DFT results

Formula; Space group; System; Functional; Remark; Volume [Å³ per atom]
InAlB₂Sb₃P; Pmm2; -; PET-MAD-S 1.6 (machine-learned potential); -; 22
CoPt₃O₆; Cmmm; at 8 GPa; DFT-PBEsol; not the ground state; 11